Simulation summary

PBEsol gives B at the coincidence interface of Ir(111) with bcc Ta(110) (one solute atom per 0.77 nm², matched at 6:5 surface cells, rotated by 19.5°, Ta strained by 0.8% and -1.3%) (remark: the same calculation in r2SCAN missed its lab check; an idealized interface, with no sites tried inside the Ta; the conductor would break within itself first) a Rice-Wang strengthening energy per solute atom (positive = strengthening, negative = embrittling), solute remaining on the Ir surface of -0.54 eV. ωB97M-V//PBE0-D3(BJ) gives the gas-phase reaction Zr(nBu)Cl3 → ZrHCl3 + C4H8 (C4H8: 1-butene) (remark: not checked against measurements) a heat of reaction at 298 K (ΔH, negative if exothermic) of 133.9 kJ mol⁻¹, a free energy change ΔG for the reaction at 298 K, 1 bar of 85 kJ mol⁻¹, a free energy change ΔG for the reaction at 500 K, 1 bar of 49 kJ mol⁻¹ and a free energy change ΔG for the reaction at 700 K, 1 bar of 14 kJ mol⁻¹. rev-vdW-DF2 gives an ordered monolayer of the carboxylic acid C5H10O2 (R-COOH → RCOO* + ½ H2, R = butyl) on pristine (100) facet of Cu (3.94 molecules per nm², 1 per cell) a n(gauche) for the tail bonds of 0 per cell, an average number of bonds to the surface of 3 per molecule and a mean bonding distance between oxygen in the molecule and copper in the surface of 2.07 Å. r²SCAN ΔSCF on r²SCAN+rVV10 geometries gives an N atom (in C12H33HfN4; bonded to H, 2 C and Hf; donating an H bond to O) of reacted Hf(NEtMe)4 (turned into C12H33HfN4 (with H from the slab, on O and Zr)) on surface-hydroxylated m-ZrO2(-111) (4.5 OH_br/nm²) (coverage 0.75 per nm²) (remark: not checked against measurements; other products may be lower) a N 1s core-electron binding energy (CEBE) relative to that of N with 2 C and one Hf as bonded neighbors in the free TEMAH molecule of 1.08 eV, an initial-state component of the N 1s XPS chemical shift relative to nitrogen bonded to 2 C and Hf in gaseous tetrakis(ethylmethylamido)hafnium of 1.57 eV and a screening contribution to the N 1s binding energy shift with respect to N bound to 2 C and Hf in gaseous TEMAH of -0.49 eV.